Compound & Case & Functional & Remark & Result \\
\hline
glassy Si4O5N2 & one N2 molecule, at one cell's bottleneck, in a ring of 6 Si, 3 N and 3 O atoms, centred 1.89 Å from the nearest atom of the undisturbed glass, closest contact N to O 2.50 Å & PBE0-D3(BJ) on r2SCAN+rVV10 geometries & not checked against measurements; a learned potential made the glass & permeation barrier (highest point on the lowest-barrier path through the glass, relative to the free gas) 1.47 eV; migration barrier from the lowest-energy site to the highest saddle point on the most favorable path through the glass 1.76 eV \\
PSG with a cation fraction P/(P + Si) of 1/9 (model Si32P4O74) & one CH4 molecule, at one cell's bottleneck, in a ring of 9 Si, 1 P and 10 O atoms, centred 2.12 Å from the nearest atom of the undisturbed glass, closest contact H to O 2.07 Å & PBE0-D3(BJ) on r2SCAN+rVV10 geometries & not checked against measurements; the glass is a bond-switching model & permeation barrier (highest point on the lowest-barrier path through the glass, relative to the free gas) 1.28 eV; migration barrier from the lowest-energy site to the highest saddle point on the most favorable path through the glass 1.64 eV \\
amorphous Zr2Al2O7 & one He atom, at one cell's bottleneck, in a ring of 2 Al, 2 Zr and 4 O atoms, centred 1.34 Å from the nearest atom of the undisturbed glass, closest contact He to Al 1.83 Å & PBE0-D3(BJ) on r2SCAN+rVV10 geometries & not checked against measurements; a learned potential made the glass; bonds of the glass change & permeation barrier (highest point on the lowest-barrier path through the glass, relative to the free gas) 1.77 eV; migration barrier from the lowest-energy site to the highest saddle point on the most favorable path through the glass 1.58 eV \\
densified non-crystalline SiO2 & one H2 molecule, at one cell's bottleneck, in a ring of 10 Si and 10 O atoms, centred 2.13 Å from the nearest atom of the undisturbed glass, closest contact H to O 2.19 Å & r2SCAN on r2SCAN+rVV10 geometries & not checked against measurements; the glass is a bond-switching model & permeation barrier (highest point on the lowest-barrier path through the glass, relative to the free gas) 0.56 eV; migration barrier from the lowest-energy site to the highest saddle point on the most favorable path through the glass 0.61 eV \\
a-SiBCN (8 at.% H, Si28B24N54C8H10 supercell) & one He atom, at one cell's bottleneck, in a ring of 5 Si, 2 B and 7 N atoms, centred 1.64 Å from the nearest atom of the undisturbed glass, closest contact He to H 1.75 Å & r2SCAN on r2SCAN+rVV10 geometries & not checked against measurements; the glass is a bond-switching model & permeation barrier (highest point on the lowest-barrier path through the glass, relative to the free gas) 0.31 eV; migration barrier from the lowest-energy site to the highest saddle point on the most favorable path through the glass 0.31 eV \\
porous OSG (SiCOH) network of composition Si27C18O45H54 with three Si atoms for every two methyl groups & one CO2 molecule, at one cell's bottleneck, centred 2.5 Å from the nearest atom of the undisturbed glass, closest contact O to H 2.64 Å & r2SCAN on r2SCAN+rVV10 geometries & not checked against measurements; the glass is a bond-switching model; one of the path's saddles is unconfirmed, so the barrier may be too low & permeation barrier (highest point on the lowest-barrier path through the glass, relative to the free gas) -0.05 eV; migration barrier from the lowest-energy site to the highest saddle point on the most favorable path through the glass 0.12 eV \\
amorphous silicon oxycarbide with 9% C and no H (modelled as Si42C10O64) & one NH3 molecule, at one cell's bottleneck, in a ring of 9 Si and 9 O atoms, centred 2.38 Å from the nearest atom of the undisturbed glass, closest contact H to O 2.22 Å & PBE0-D3(BJ) on r2SCAN+rVV10 geometries & not checked against measurements; the glass is a bond-switching model; for the intact gas, which may also react with the glass & permeation barrier (highest point on the lowest-barrier path through the glass, relative to the free gas) 0.26 eV; migration barrier from the lowest-energy site to the highest saddle point on the most favorable path through the glass 1.53 eV \\
amorphous ZrSiO4 & one He atom, at one cell's bottleneck, in a ring of 3 Zr, 4 Si and 7 O atoms, centred 1.59 Å from the nearest atom of the undisturbed glass, closest contact He to O 2.08 Å & PBE0-D3(BJ) on r2SCAN+rVV10 geometries & the same calculation in r2SCAN+rVV10 missed its lab check on average over such films; a learned potential made the glass & permeation barrier (highest point on the lowest-barrier path through the glass, relative to the free gas) 0.85 eV; migration barrier from the lowest-energy site to the highest saddle point on the most favorable path through the glass 0.90 eV \\
hydrogenated amorphous carbon (a-C:H) with 36% H (modelled as C96H54) & one Ne atom & rev-vdW-DF2 on r2SCAN+rVV10 geometries & not checked against measurements; the glass is a bond-switching model & median activation energy of permeability for 5 model cells (peak of the lowest-barrier path across the glass, gas-phase reference) 0.91 eV; median diffusion barrier over 5 cells (highest point on the lowest-barrier path through the glass, relative to the lowest-energy site) 0.94 eV \\
glassy Al3O3N & one He atom, at one cell's bottleneck, in a ring of 4 Al, 1 N and 3 O atoms, centred 1.7 Å from the nearest atom of the undisturbed glass, closest contact He to Al 1.87 Å & r2SCAN on r2SCAN+rVV10 geometries & not checked against measurements; a learned potential made the glass & permeation barrier (highest point on the lowest-barrier path through the glass, relative to the free gas) 1.93 eV; migration barrier from the lowest-energy site to the highest saddle point on the most favorable path through the glass 1.54 eV \\
OSG (SiCOH) with a Si-CH2-Si to Si-O-Si ratio of 1:3 (Si32C16O48H32 cell) & one He atom, at one cell's bottleneck, in a ring of 7 Si and 7 O atoms, centred 2.46 Å from the nearest atom of the undisturbed glass, closest contact He to O 2.52 Å & rev-vdW-DF2 on r2SCAN+rVV10 geometries & not checked against measurements; the glass is a bond-switching model & permeation barrier (highest point on the lowest-barrier path through the glass, relative to the free gas) 0.10 eV; migration barrier from the lowest-energy site to the highest saddle point on the most favorable path through the glass 0.15 eV \\
amorphous TiO2 & one Ne atom, at one cell's bottleneck, in a ring of 4 Ti and 4 O atoms, centred 0.99 Å from the nearest atom of the undisturbed glass, closest contact Ne to O 2.19 Å & rev-vdW-DF2 on r2SCAN+rVV10 geometries & not checked against measurements; a learned potential made the glass; bonds of the glass change & permeation barrier (highest point on the lowest-barrier path through the glass, relative to the free gas) 2.46 eV; migration barrier from the lowest-energy site to the highest saddle point on the most favorable path through the glass 2.15 eV \\
glassy Al2SiO5 & one N2 molecule, at one cell's bottleneck, in a ring of 2 Al, 3 Si and 5 O atoms, centred 1.59 Å from the nearest atom of the undisturbed glass, closest contact N to Al 2.05 Å & rev-vdW-DF2 on r2SCAN+rVV10 geometries & not checked against measurements; a learned potential made the glass & permeation barrier (highest point on the lowest-barrier path through the glass, relative to the free gas) 3.41 eV; migration barrier from the lowest-energy site to the highest saddle point on the most favorable path through the glass 2.60 eV \\
organosilicate glass (SiCOH) with one methyl group to three Si (modelled as Si30C10O55H30) & one Kr atom, at one cell's bottleneck, centred 1.07 Å from the nearest atom of the undisturbed glass, closest contact Kr to H 2.66 Å & PBE0-D3(BJ) on r2SCAN+rVV10 geometries & not checked against measurements; the glass is a bond-switching model & permeation barrier (highest point on the lowest-barrier path through the glass, relative to the free gas) 0.55 eV; migration barrier from the lowest-energy site to the highest saddle point on the most favorable path through the glass 0.78 eV \\
glassy HfSiO4 & one Kr atom, at one cell's bottleneck, in a ring of 4 Hf, 2 Si and 6 O atoms, centred 2.04 Å from the nearest atom of the undisturbed glass, closest contact Kr to O 2.67 Å & rev-vdW-DF2 on r2SCAN+rVV10 geometries & not checked against measurements; a learned potential made the glass; the top is approximate, as no saddle converged & permeation barrier (highest point on the lowest-barrier path through the glass, relative to the free gas) 2.06 eV; migration barrier from the lowest-energy site to the highest saddle point on the most favorable path through the glass 2.40 eV \\
a-SiOCN (11 at.% H, Si40O40N18C10H14 supercell) & one HCl molecule, at one cell's bottleneck, in a ring of 7 Si, 2 N and 5 O atoms, centred 1.75 Å from the nearest atom of the undisturbed glass, closest contact H to O 1.84 Å & PBE0-D3(BJ) on r2SCAN+rVV10 geometries & not checked against measurements; the glass is a bond-switching model; for the intact gas, which may also react with the glass & permeation barrier (highest point on the lowest-barrier path through the glass, relative to the free gas) 2.61 eV; migration barrier from the lowest-energy site to the highest saddle point on the most favorable path through the glass 3.19 eV \\